Computed values

| Compound | Case | Theory | Remark | Hf Bader charge (ground state) [e] | Hf Bader charge (core-hole state, incl. hole charge) [e] | Change in adsorbate Bader electron population from the ground state to the core-hole state (overestimates electron transfer) |
|---|---|---|---|---|---|---|
| fluorinated monoclinic HfO2(-111) surface (18.3 F/nm²) | Hf atom (bonded to 3 N and 5 C, and to F of the surface) of intact adsorbed HfCp(NMe2)3, coverage = 0.76/nm2 | r2SCAN on r2SCAN+rVV10 geometries | the surface is metastable, as it has a lower form; a bond of the surface opens | 2.31 | 2.25 | 0.11 |